Within DD-r2SCAN, Ir on Si's site in α-quartz SiO2 (P3221) (net spin 1 μB at charge +2 and 0 μB at charge +1) (remark: such values missed their lab check) is found to have a photon energy of vertical emission on electron capture at charge +2, if radiative of 7.95 eV, an E$_{opt}$ (vertical), electron photoionization to the conduction band from charge +1 of 10.40 eV, a vertical PL energy, valence band hole captured by the defect at q = +1 of 0.18 eV and a vertical hole photoionization energy of the defect in charge state +2 of 2.63 eV.
substitutional N at the O site in amorphous InGaZnO$_{4}$ quenched at 3 K/ps (original O-site coordination: 1 Zn + 3 In at 1.97, 2.10, 2.27 and 2.45 Å, respectively) was studied in HSE06 (relaxed in HSE06) (remark: a learned potential made the glass; not checked against measurements, and a related check on crystals missed; the RPA puts such levels lower in energy; one site in one model), where its (1-/1+) charge transition level below the CBM equals 0.83 eV.
The reaction O-H* + Ru(tmm)(CO)3 → O-Ru(CO)3(tmm·H)* (Ru(tmm)(CO)3 = tricarbonyl(trimethylenemethane)ruthenium) at a full inhibitor layer of butylphosphonic acid (bound by BuPO3H2 + OH* → PC4H10O3* + H2O; 3.3 per nm²), less one molecule per cell, on amorphous HfO2 with 6.7 OH per nm² (1.19 nm² cell, gas at 10 Pa) was studied in transition-state theory on optB88-vdW//r2SCAN+rVV10 (remark: not checked against measurements; a product has no bond to the surface, and might desorb; from a constrained structure, not a true saddle; one patch of a glass that a learned potential made; the product can fall back, so it assumes a further step that takes 1 s; the true top may be higher; with estimated vibrations), where its log10(r$_{net}$ / s⁻¹) per site at 150 °C, competing reactions neglected equals -6.6, its log10(r$_{net}$ / s⁻¹) per site at 250 °C, competing reactions neglected equals -8.1 and its log10(r$_{net}$ / s⁻¹) per site at 350 °C, competing reactions neglected equals -9.1.
A surface Mo atom (bonded to O and 10 Mo, and to 2 N of the adsorbate; 1.1 Å below the adsorbate-free surface's top heavy atom) beside intact adsorbed benzotriazole on p(2×1)-O/Mo(110) (0.5 ML, threefold hollow) (adsorbed at a surface density of 0.89 × 10¹⁴ per cm²) was studied in r2SCAN+rVV10, where its d_Mo-O equals 2.07 Å, its d$_{min}$(Mo–Mo) equals 2.63 Å, its maximum Mo–Mo bond length equals 3.17 Å, its minimum Mo–N bond distance to the adsorbed species equals 2.30 Å and its Mo-N bond length to adsorbate (max) equals 2.65 Å.
Within B2GP-PLYP-D3(BJ)//ωB97X-D3(BJ), the gas-phase DI channel e⁻ + WO$_{2}$Br → 2e⁻ + WO$_{2}$⁺ + Br (remark: not checked against measurements) is found to have a minimum energy thermochemically required for the reaction at 0 K of 12.89 eV.
Within DD-PBE0 on HSE06 geometries, the point defect Al$_\text{i}$ in diamond cubic Si (Fd$\bar{3}$m, cubic) (charge +2, spin 1/2, about Td symmetry, nucleus: Si with 4 Si at 2.35 to 2.36 Å, 8.18 Å from the atom with the most spin, mean of 12 alike) is found to have a local spin population from Voronoi analysis of 0.003 electrons.
CHCHCHC* → CHCHC* + CH* on Ru(10$\bar{1}$1) was studied in rev-vdW-DF2 (remark: this method missed its lab check), where its E$_{a}$ from the adsorbed reactant equals 0.75 eV.
Within LDA, tetragonal P42/nmc ZrO$_{2}$ with Sr substituting 6.25% of the cation sites and charge-compensating vacancies on 3.12% of the O sites (Zr$_{30}$Sr$_{2}$O$_{62}$ SQS supercell, one configuration, matched to the polar phase's (111) plane at 0% biaxial strain, own lowest-energy orientation) (remark: not checked against measurements) is found to have a tr(ε$_{∞}$)/3 of 5.43.
Within r2SCAN+rVV10, InMe2Cl adsorbed on bare Cu(111) (coverage 1.14 per nm², reacted: split into InCH3 (on Cu), CH3 (on Cu) and Cl (on Cu), 1 In-C and 1 In-Cl bonds opened) is found to have a non-local van der Waals contribution to the adsorption energy of -0.59 eV.
Within CCSD(T)//PBE0-D3(BJ), the gas-phase reaction Pt(CO)3(NMe3) → Pt(CO)2(NMe3) + CO (remark: not checked against measurements) is found to have a reaction enthalpy for bond cleavage at 298 K of 51.0 kJ mol⁻¹.
Within LDA on r2SCAN+rVV10 geometries, an unsupported 6-cation-layer (100) slab cleaved from ferroelectric o-Hf$_{0.5}$Zr$_{0.5}$O$_{2}$ (Pca21) (polar axis c, Hf and Zr in alternate planes, 1×2 cell, bare, doped with 2 Y for Hf and 1 O vacancy per 51 Å² cell, dopants in the second cation layer at the face with the lower vacuum level before doping) (remark: the same calculation in r2SCAN+rVV10 missed its lab check; the doped film is only metastable; the doped film is only metastable with the dopants in the middle) is found to have an Y segregation energy relative to the slab centre (negative if favourable) of -0.095 eV per Y.